DFT results

Ba1 O2 Y2 [I4/mmm, no. 139] | r²SCAN+rVV10 | magnetic moment 0.0 μB per atom
As4 Br1 C12 F31 N12 [P1, no. 1] | a calculation of effective masses (r²SCAN on HSE06+D3's structure, without spin-orbit coupling) | holes' distance to the next band at their edge 0.17 eV | holes' least distance to the next band, among the states near their edge 0.14 eV | distance from the holes' edge to the other spin's 0.00 eV
CoCl2 [P42/nmc] | r²SCAN+U+rVV10 | magnetic moment 0.0 μB per atom
Pb1 Pd3 Sn5 [P4/nmm, no. 129] | r2SCAN meta-GGA | calculated band gap 0.0 eV
Na1 Ni1 O9 V3 [Ama2, no. 40] | DFT (PBEsol) | volume 15 Å³ per atom
Ge1 Si9 [R3m, no. 160] | r²SCAN for the defects, against the other code's G0W0 band edges | p-type doping limit above G0W0's valence-band top -1.00 eV | n-type doping limit below G0W0's conduction-band bottom -1.72 eV
(10-11) Bi1 Sn2 Sr1 surface [R-3m, no. 166] | r²SCAN+rVV10 | work function 3.2 eV
Se4 Si2 Te3 Zr2 [P-1, no. 2] | HSE06 hybrid DFT | calculated least direct gap 0.66 eV | calculated band gap with spin-orbit coupling 0.57 eV
(210) Au4 Ba1 In4 surface [P42/nmc, no. 137] | r2SCAN meta-GGA | work function 3.9 eV
MgZrAs2 [P63mc], (10-11) surface | r2SCAN meta-GGA | surface energy 0.9 J/m²
Cl5 Nb1 [C2/m, no. 12] | r²SCAN+rVV10 | formation energy -1.6 eV per atom; vs measured: formation enthalpy = -797.5 kJ/mol (monoclinic, 298 K)
BaCoGa6 [P4/mmm], (102) surface | r2SCAN meta-GGA | surface energy 0.9 J/m²
BiGeSe2I [C2/m], (10-1) surface | r²SCAN+D4 | surface energy 0.3 J/m²
K2BaV2(PO4)4 [P-1], element: O | r²SCAN+U | energy of a vacancy of O in a face 4.80 eV
Al1 La2 P3 [Pnma, no. 62] | r2SCAN meta-GGA | calculated band gap 0.1 eV
Fe1 Ge1 Ir1 Ru1 [P4/nmm, no. 129] | r2SCAN meta-GGA | density 12.88 g/cm³ | energy above competing phases 109 meV/atom | cohesive energy 5.63 eV/atom | states at Fermi level 0.36 per eV per atom
TaPd8Cu6 [P-31m] | r2SCAN meta-GGA | magnetic moment 0.0 μB per atom
As2 Tb1 Y1 [P4/mmm, no. 123], interstitial H | r²SCAN+rVV10 (remark: 4f moments left out) | change of the cell's net moment with one H atom added 0.00 μB
Ag1 Ga2 Li1 O4 [P63/mmc, no. 194] | HSE06 hybrid DFT | calculated least direct gap 4.19 eV | calculated band gap with spin-orbit coupling 2.98 eV
(100) F1 Ga1 O1 surface [Pnma, no. 62] | r²SCAN+rVV10 | surface energy 0.7 J/m²
C10 In1 N20 Zn9 [P1, no. 1] | r2SCAN meta-GGA | density 3.46 g/cm³ | energy above competing phases 22 meV/atom | cohesive energy 4.81 eV/atom
Al3 As9 Be3 Dy4 [P-3m1, no. 164] | r2SCAN meta-GGA | density 5.72 g/cm³ | energy above competing phases 147 meV/atom
TaZnCN [P3m1], (11-20) surface | r2SCAN meta-GGA | surface energy 1.9 J/m²
Mo1 Te4 W1 [Pmmn, no. 59] | r²SCAN+rVV10 | bulk modulus 40 GPa
CuAlTe2 [Pca21] | HSE06 hybrid DFT | calculated least direct gap 1.74 eV; vs measured: CuAlTe2 (chalcopyrite, I-42d): band gap = 2.06 eV (300 K)
N-wollastonite (YSiO2N) [C2/c, no. 15] | r²SCAN+U ΔSCF, scaled to measurement | estimated energy of Ce³⁺'s lowest 4f-5d absorption 3.38 eV
Bi1 Ca16 F1 O31 Si7 [Cm, no. 8] | PBE0 | formation energy -3.1 eV per atom
Li4Cu2SbAsS8 [P1] | DD-r²SCANH with spin-orbit coupling | excess of the least direct gap over the band gap by DD-r2SCANH 0.00 eV
Co2 Ga1 Sb1 Ta2 [Pmc21, no. 26] | r²SCAN+rVV10 | density 12.23 g/cm³ | energy above competing phases 254 meV/atom | cohesive energy 5.51 eV/atom | states at Fermi level 0.38 per eV per atom
(130) Ba1 Cu5 Si3 surface [Cmcm, no. 63] | r2SCAN meta-GGA (remark: perhaps lowered by a distortion) | surface energy 1.1 J/m²
As1 Cs1 Ni2 O7 Si1 [R-3, no. 148] | r²SCAN+U+rVV10 | largest atomic moment 1.72 μB | magnetisation 0.00 T | lead of parallel spins over the best other order -2 meV per magnetic atom
Ir2 Nb3 Pt6 W1 [Amm2, no. 38] | r2SCAN meta-GGA | magnetic moment 0.0 μB per atom